DFT results

transition-state theory on RPBE with r2SCAN+rVV10's prefactor gives a single Ru adatom on one pseudomorphic layer of Pd grown on Cu(100) (remark: not checked against measurements; the adatom is metastable, as it's lower once it enters or rearranges the surface; the adatom is partly embedded, or the surface buckles under it; probably depends on the cell's size; the added element's arrangement is assumed; the prefactor is assumed, and may be tenfold off) a rate per path of exchange with a surface atom (25 °C) of 550000 s⁻¹, a rate per path of exchange with a surface atom (100 °C) of 1.3e+07 s⁻¹, a rate per path of exchange with a surface atom (250 °C) of 4.6e+08 s⁻¹ and a rate per path of exchange with a surface atom (400 °C) of 3.4e+09 s⁻¹.